Simulation summary

HF-mediated hydrolytic cleavage of the Si–Si bond of the silicon model cluster Si(SiH3)2(OH)-SiH3 in water, with 3 extra explicit water molecules and 1 M etchant, via an associative route by ωB97M-V/SMD//B3LYP-D4 (remark: this method missed its lab check) -> electronic energy of the reactant complex relative to the separated reactants -33.0 kJ/mol, electronic energy of the first transition state relative to the separated reactants (Si-O forms and H transfer) 50.9 kJ/mol, electronic energy of the intermediate relative to the separated reactants (adduct) 39.1 kJ/mol, electronic energy of the second transition state relative to the separated reactants (Si-Si breaks and 2 H transfers) 66.2 kJ/mol, electronic energy of the product complex relative to the separated reactants -111.4 kJ/mol
tetragonal (P42/nmc) Hf0.5Zr0.5O2 with Yb on 18.8% of the cation sites and compensating vacancies on 4.69% of the O sites, stress-free, one quasi-random Hf13Zr13Yb6O61 cell by GGA-PBEsol (remark: not checked against measurements; nearer to cubic than to tetragonal) -> shortest edge of the pseudocubic cell 5.103 Å, middle edge of the pseudocubic cell 5.110 Å, longest edge of the pseudocubic cell 5.116 Å
amorphous multicomponent oxide with In, Ga and Zn cations in a mole ratio of 1:1:2, In atom (neighbours O at 2.08, 2.12, 2.12, 2.14 and 2.57 Å; nearest metal Zn at 3.08 Å; 4.21 Å from the defect) at an O vacancy (charge +1; the missing O was bonded to 1 In, 1 Ga and 2 Zn; nearest metals Zn at 1.7 Å, Zn at 2.0 Å, In at 2.3 Å, Ga at 2.9 Å and Ga at 3.7 Å) by r²SCAN (remark: a learned potential made the glass; this form is never the stable one in HSE06) -> net s spin on the atom (in its PAW sphere) 0.003 electrons, net p spin on the atom (in its PAW sphere) 0.001 electrons, net d spin on the atom (in its PAW sphere) 0.000 electrons
amorphous multicomponent oxide with In, Ga and Zn cations in a mole ratio of 1:4:1, Zn atom (bonded to 4 O at 1.91 to 2.04 Å), quenched structure 2, no defects by r²SCAN (remark: such values missed their lab check; a learned potential made the glass) -> quadrupole coupling C_Q of ⁶⁷Zn 25.2 MHz, field-gradient asymmetry η 0.87
amorphous multicomponent oxide with In, Ga and Zn cations in a mole ratio of 5:1:3, O atom (bonded to 4 In; to 3 In without the defect; 3.86 Å from the defect) at an O vacancy holding two H (charge +2; as one H on metal and a hydroxyl; the missing O was bonded to 2 In and 1 Zn; nearest metals In at 2.0 Å, In at 2.1 Å, Zn at 2.3 Å, In at 3.2 Å and Zn at 3.3 Å) by LAK on r²SCAN geometries (remark: such values missed their lab check; a learned potential made the glass) -> quadrupole coupling C_Q of ¹⁷O 1.84 MHz
a-WO3 with 4.1 OH/nm² (W native oxide model), reaction OH* + BuSH → SBu* + H2O (BuSH = butanethiol), at a gas pressure of 10 Pa, in a 1.46 nm² simulation cell by transition-state theory on optB88-vdW//r²SCAN+rVV10 (remark: r2SCAN+rVV10 missed its lab check on sticking probabilities; an upper limit; from a constrained structure, not a true saddle; one patch of a glass that a learned potential made; with estimated vibrations) -> log10 of the net rate per site in s⁻¹, ignoring competing reactions (150 °C) -5.7, log10 of the net rate per site in s⁻¹, ignoring competing reactions (250 °C) -4.6, log10 of the net rate per site in s⁻¹, ignoring competing reactions (350 °C) -3.9, log10 of the net rate per site in s⁻¹, ignoring competing reactions (450 °C) -3.3
gaseous BFCl2, name: dichlorofluoroborane by binary-encounter-Bethe (BEB) theory on Hartree-Fock orbitals with an ωB97M-V threshold (remark: not checked against measurements) -> peak total electron-impact ionization cross section 8.05 Å², electron energy at the peak of the ionization cross section 81 eV
interstitial F in a stack of amorphous Al2O3 between TaN(001) electrodes with 4.8 extra O per nm², 2.0 Å from the outermost atomic plane of the electrode at interface 1, 8.0×10¹³ cm⁻² by HSE06 (remark: one site in one model; not checked against measurements) -> formation energy at the electrode's Fermi level (against F2 molecules) -3.03 eV
HF attack on a GeCl(OH)2-OGeH3 cluster representing GeO2 with Ge–O bond rupture in aqueous medium, with 3 extra explicit water molecules and 1 M etchant, via an associative route by ωB97M-V/C-PCM//B3LYP-D4 (remark: this method missed its lab check) -> Gibbs energy of the product complex relative to the separated reactants (25 °C) 7.7 kJ/mol
bare Mo(110) surface, reaction Mo(NMe2)4 → C8H23MoN4* + H* (by C-H scission; Mo(NMe2)4 = tetrakis(dimethylamido)molybdenum) at a full inhibitor layer of acetylacetone (enol) (bound by Hacac → C5H7O2* + ½ H2; 3.3 per nm²), less one molecule per cell,, slab cell with a surface area of 1.54 nm² by r²SCAN+rVV10 (remark: an unconfirmed saddle) -> Bader charge of the reacting Mo atom at the transition state 0.30 e, Bader charge of the reacting C atom at the transition state 0.32 e, Bader charge of the reacting H atom at the transition state -0.31 e
gas-phase ion-pair formation e⁻ + InHMeCl → InHMe⁺ + Cl⁻ + e⁻ by PBE0-D3(BJ)//ωB97X-D3(BJ) (remark: not checked against measurements) -> thermochemical threshold energy at 0 K 6.93 eV
Cu (#225), substitutional Y solute on the Cu site at a coherent (111) twin boundary by r²SCAN -> Bader charge of Y (on the site nearest the fault plane) 1.52 e, distance from Y to its nearest atom (on the site nearest the fault plane) 2.659 Å, Bader charge of Y (far from the fault) 1.51 e, distance from Y to its nearest atom (far from the fault) 2.656 Å, relaxation volume (far from the fault) 16.7 Å³
one sodium atom on free-standing monolayer 1H-MoTe2 with one molybdenum vacancy, adsorbed state, 62-atom supercell of the sheet by r²SCAN+rVV10 -> highest filled level relative to the vacuum (on the atom's side) -4.21 eV, lowest empty level relative to the vacuum (on the atom's side) -3.66 eV
pristine CoSi2(111) terminated by a complete Si–Co–Si triple layer, Zr atom (bonded to 4 N, and to 3 Co of the surface) of intact adsorbed Zr(NEtMe)4, adsorbed at an areal density of 0.91/nm² by RPBE ΔSCF on r²SCAN+rVV10 geometries (remark: not checked against measurements; less sure for a transition metal in a compound) -> core-level Zr 3d5/2 binding-energy shift (relative to Zr bonded to 4 N in gaseous Zr(NEtMe)4, after adding the adsorbate-free surface's work function) 0.48 eV
O-precovered Ru(0001) (0.25 ML, hcp sites, 2×2), C atom (bonded to 3 H and Hf) of intact adsorbed HfCp2Me2, adsorbed at an areal density of 0.99/nm² by r²SCAN ΔSCF on r²SCAN+rVV10 geometries (remark: not checked against measurements; at best metastable, as a reacted form is lower; the hole is probably overscreened in this small cell) -> core-level C 1s binding-energy shift (relative to C bonded to 3 H and Hf in gaseous HfCp2Me2, after adding the adsorbate-free surface's work function) 0.47 eV, final-state (screening) part of the C 1s shift (relative to C bonded to 3 H and Hf in gaseous HfCp2Me2, after adding the adsorbate-free surface's work function) -1.26 eV
Al substituting for Zr at the 180° domain wall on (010) in ferroelectric orthorhombic (Pca2_1) ZrO2, tetragonal order reversed and polar layers in registry across the DW (local Pbca structure), defect charge -1, site (0, 0, 0) of the nonpolar reference cell, 1 defect/54 Å² of DW, DW propagation by O displacement across the cation plane by HSE06 on r²SCAN+rVV10 geometries (remark: not checked against measurements; uncorrected for its images' field, which can attract the wall) -> barrier for the wall to step through the defect (easier direction) 0.586 eV, barrier for the wall to step through the defect (harder direction) 0.844 eV, highest overall climb for the wall to pass the defect (easier direction) 1.018 eV, highest overall climb for the wall to pass the defect (harder direction) 1.048 eV
adsorbed Cu monomer on Co(0001) stretched biaxially by 3% by r²SCAN+rVV10 (remark: this method missed its lab check on metal adatoms) -> adsorption energy from the free atom (negative if bound) -3.339 eV
cubic rocksalt (B1) Al0.75Sc0.25N with 12.5% indium substitution on the cation sublattice, fully relaxed, single Al30Sc12In6N48 SQS by r²SCAN+rVV10 -> mean Bader charge of Al 2.52 e, mean Bader charge of Sc 1.90 e, mean Bader charge of In 1.68 e, mean Bader charge of N -2.26 e
gas-phase dissociative electron attachment e⁻ + RuMe4 → RuMe3 + CH3⁻ by ωB97M-V//ωB97X-D3(BJ) (remark: not checked against measurements) -> thermochemical threshold energy at 0 K 2.51 eV
α-cristobalite SiO2(101) with 4.9 single silanols per nm², Cl atom (bonded to Nb; Cl-Nb 2.26 Å) of intact adsorbed NbCl5, coverage 0.61 per nm² by PBEsol ΔSCF on r²SCAN+rVV10 geometries (remark: not checked against measurements) -> core-level Cl 2p3/2 binding-energy shift (relative to Cl bonded to Nb in gaseous NbCl5, 2.27 Å from its heavy neighbour) -0.86 eV
gas-phase reaction CH3C(O)OH + SiH(NH2)3 → H2 + Si(NH2)3(OC(O)(CH3)), second reactant: a molecular model of a hydride on nitride; surface modeled: silicon nitride by transition-state theory with Eckart tunneling on ωB97M-V//ωB97X-D3(BJ) (remark: not checked against measurements) -> log10 of the reaction probability per collision (100 °C, high-pressure limit) -16.4, log10 of the reaction probability per collision (200 °C, high-pressure limit) -14.3, log10 of the reaction probability per collision (300 °C, high-pressure limit) -13.0, log10 of the reaction probability per collision (400 °C, high-pressure limit) -12.0
amorphous Hf2Si2O5N2 network, reaction Hf-N + H2O → Hf-OH + H-N of one molecule with one Hf-N bond, at one 2.17 Å bond picked as typical, with the attacked Hf bonded to 3 N and 5 O, and the leaving N to 1 Si and 3 Hf at angles of 90°, 109° and 125° to the bond by transition-state theory on r²SCAN+rVV10 (remark: not checked against measurements; a learned potential made the glass; other bonds change too; the attacked bond doesn't fully break; a higher saddle may lie on the way; no tunnelling or back reaction) -> log10 of the prefactor in s⁻¹ (including the zero-point term, 25 °C) 14.5, log10 of the prefactor in s⁻¹ (including the zero-point term, 400 °C) 13.8, log10 of the prefactor in s⁻¹ (including the zero-point term, 900 °C) 13.7
Ge-alloyed polar Pca2₁ ZrO2 with Ge on 6.25% of cation sites, (111) layer strained biaxially by 0%, random alloy modelled by a single Zr30Ge2O64 SQS, no domain walls, long axis as 1 and polarization direction as 3, fluorite taken as the nonpolar reference by r²SCAN (remark: not checked against measurements) -> piezoelectric constant e33 -1.84 C/m², piezoelectric constant e31 -2.56 C/m², piezoelectric constant e32 -2.11 C/m², piezoelectric constant e15 -0.48 C/m², piezoelectric constant e24 0.98 C/m²
Si–Cl bond cleavage in SiCl3-Cl by F⁻ in aqueous solution, with 3 extra explicit water molecules and 1 M etchant, via an associative route by ωB97M-V/SMD//B3LYP-D4 (remark: this method missed its lab check; in ωB97M-V/SMD it lies below a neighboring minimum, so is no barrier from that side) -> Gibbs energy of the first transition state relative to the separated reactants (Si-F forms, 25 °C) 38.9 kJ/mol